Simulation summary

crystal & symmetry & theory & r2SCAN plasma frequency [eV] \\
\hline
Pt₃LaSi & P4mm & the bands' velocities (r2SCAN, with PBEsol's spin-orbit correction) & 4.12 \\